Compound, Space group, Case, Method, Remark, Result
Ta substituting for one W atom at a depth of 5.1 Å in Si-terminated tetragonal WSi2(112), -, -, rev-vdW-DF2, -, shortest Ta–W distance 3.22 Å
aqueous-phase Ge–O bond cleavage by H2O in the Ge(OH)3-OSiH3 model cluster for the oxide of SiGe, -, "no added explicit waters, c(etchant) = 1 mol dm⁻³, adduct-free direct pathway", B3LYP-D4/C-PCM, this method missed its lab check, rise in G at 25 °C evaluated between the same two points as the ωB97M-V barrier 109.7 kJ mol⁻¹
elementary step *CH2CHCH → *CHCHCH + *H on the Ni/Si-terminated (010) facet of NiSi in the cell setting with b < a < c, -, -, RPBE//rev-vdW-DF2, not checked against measurements, "energy change of the surface reaction, each species adsorbed on its own 0.14 eV"
gaseous SiMe(OH), -, name: hydroxo(methyl)silicon, binary-encounter-Bethe (BEB) theory on G0W0 levels//ωB97X-D3(BJ), not checked against measurements, "k_iz (Maxwellian, T_e = 2 eV) 3.9e-16 m³/s; k_iz (Maxwellian, T_e = 3 eV) 2.5e-15 m³/s; k_iz (Maxwellian, T_e = 5 eV) 1.4e-14 m³/s; k_iz (Maxwellian, T_e = 10 eV) 6.6e-14 m³/s"
amorphous indium gallium oxide with an atomic In:Ga ratio of 2:1, -, "O atom (bonded to 1 In and 3 Ga at 1.90 to 2.19 Å), non-defective cell, melt-quench realization 7", HSE06 on r2SCAN geometries, such values missed their lab check; a learned potential made the glass, electric quadrupole coupling constant C_Q of the O-17 nucleus 2.15 MHz
"CH2CHCHN(CH2)CH2(ads) → CH2NCH2(ads) + CH2CHCH(ads) on NiSi2(111) (Si termination, O precoverage 7.8 nm⁻²)", -, 1.15 nm² surface supercell, RPBE//rev-vdW-DF2, the layer has a lower arrangement that the search missed; the surface itself rearranges; counts from the reactant's rearranged layer; the search may have missed a lower arrangement of the layer; may include a further rebuilding of the surface, "TS energy shift, covered minus clean surface, gas-referenced 1.00 eV"
N diffusion into the Co/Si-terminated CoSi(100) surface, -, "N coverage 5.1 nm⁻² (4 per cell), least strongly bound atom, lowest-energy adsorption site → lowest-energy subsurface site (depth ≤ 2.15 Å), others stay on the surface", BEEF-vdW on rescaled rev-vdW-DF2 geometries, "not checked against measurements; metastable, as a structure with two adatoms bonded lies lower; the saddle leads to a state with a displaced host atom", "energy barrier for the entire pathway, neglecting zero-point vibrational energy 0.84 eV"
Ta5N6, P63/mcm, diffusion of interstitial Zn, RPBE on r2SCAN geometries, "not checked against measurements; a lower path may be missing; may be a little too low, as the path may rely on the cell's periodic images", "E_m in the (001) plane 3.59 eV; upper bound on the barrier to 3D long-range migration, E_m 7.54 eV; solution energy at the highest saddle point, relative to bulk Zn 6.38 eV"
the reaction SiHCl3* → SiCl3* + H* on Si-terminated TaSi2(10-12) precovered with 17.7 Ta per nm², -, 1.53 nm² cell, harmonic transition-state theory on RPBE//rev-vdW-DF2, "an adsorbed state may be short-lived; it may split as it lands; the layer has a lower arrangement that the search missed; the surface itself rearranges; the path may rise further; only an estimate, as no saddle converged; may be too fast, as any rise to the separated fragments isn't counted", "log10(k_1/s⁻¹), forward step, T = 200 °C 8.4; log10(k_1/s⁻¹), forward step, T = 300 °C 9.1; log10(k_1/s⁻¹), forward step, T = 400 °C 9.6"
the aqueous cleavage of the Ga-N bond of Ga(NH2)2(NH3)-NHGa(NH2)2(NH3) (a cluster model of GaN) by HF, -, "3 further explicit waters, etchant at 1 mol/L, a path on which the metal first binds the new group", PBE0-D3(BJ)/SMD//B3LYP-D4, "this method missed its lab check; the metal has fewer neighbors than in many solids, so may react far more easily than its film; the metal may hold too few waters; ωB97M-V's barriers on metals are below measured ones; forms with a further bridge, which can be much lower, were left out", Gibbs free energy barrier at 25 °C (largest rise from the reactants or any preceding minimum) 70.9 kJ mol⁻¹; log10 of the Eyring rate constant per bond (s⁻¹) at 25 °C and 1 M etchant 0.4
wurtzite AlN, P63mc, "P substitutional on Al (P_Al), net magnetization 1 μB (q = -1), 0 μB (q = -2)", HSE06 + one-dimensional multiphonon theory, "one charge is never the lowest (negative U); such values missed their lab check badly, and real capture can be far faster", "electron trapping cross-section at 300 K, direct multiphonon mechanism, trap charge -1 before capture 1.4e-17 cm²; electron trapping cross-section at 150 K, direct multiphonon mechanism, trap charge -1 before capture 3.6e-18 cm²; electron trapping cross-section at 450 K, direct multiphonon mechanism, trap charge -1 before capture 2.5e-17 cm²; direct multiphonon electron capture coefficient at 300 K for the defect in charge state -1 3e-10 cm³/s; thermal activation energy of σ_n near 300 K, electron capture at q = -1 0.04 eV"
6.25 cat.% La-doped tetragonal (P42/nmc) HfO2 with charge-compensating vacancies on 1.56% of the oxygen sites and the dopants filling consecutive cation planes perpendicular to the c axis of the polar phase, -, "variable-cell relaxation to zero stress, Hf30La2O63 supercell", r²SCAN, "the same calculation in r2SCAN+rVV10 missed its lab check; the tetragonal cell is distorted, and is tetragonal only on average; linear only in small fields", "mean static relative permittivity at constant strain 44.7; ε_min^S (static, smallest principal value) 25.3; intermediate principal static dielectric constant (strain-clamped) 29.9; greatest principal value of the static relative permittivity tensor at zero strain change 78.9"
the reaction SiClF3* → SiF3* + Cl* on Co/Si-terminated CoSi2(110), -, -, harmonic transition-state theory on optB88-vdW//rev-vdW-DF2, the same calculation in rev-vdW-DF2 missed its lab check on barriers, "log10(k_1/s⁻¹), forward step, T = 200 °C 5.9; log10(k_1/s⁻¹), forward step, T = 300 °C 7.0; log10(k_1/s⁻¹), forward step, T = 400 °C 7.7; log10 k_b (s⁻¹ per site, unit coverages) at 300 °C 1.0; log10 of the reactive sticking coefficient at 300 °C -5.8"
diamond-cubic Ge, Fd-3m, Ti on Ge's site, DD-RSH-CAM, an unsure finite-size correction; this method missed its lab check on levels, "ZPL of the conduction-band-to-defect transition (initial charge state 0) 0.44 eV; relaxation energy E_rel (electron capture, initial charge 0) 0.05 eV; free-to-bound emission peak (radiative electron capture, initial q = 0) 0.38 eV; emission bandwidth at 300 K for electron capture by a center of charge 0 0.12 eV"
amorphous In-Ga-Zn-O (In:Ga:Zn = 3:2:1), -, "In atom (neighbours O at 2.05, 2.10, 2.15, 2.17, 2.18 and 2.47 Å; nearest metal Ga at 3.20 Å; 3.32 Å from the defect) at interstitial H (charge +1; as a hydroxyl; nearest metals Ga at 2.4 Å, In at 2.6 Å, Ga at 2.7 Å, Ga at 2.7 Å and In at 3.2 Å)", LAK on r2SCAN geometries, "such values missed their lab check, which had only other elements; a learned potential made the glass", ¹¹⁵In NMR quadrupolar coupling parameter C_Q 236 MHz; η (EFG) 0.19
A-La2O3, -, "Sn substitutional on La (Sn_La), net magnetization 1 μB (q = -2), 0 μB (q = -3)", HISS, one charge is never the lowest (negative U); the same atoms are lower as another defect; this method missed its lab check, (2-/3-) defect level above the top of the valence band 4.82 eV; (2-/3-) defect level below the bottom of the conduction band 1.07 eV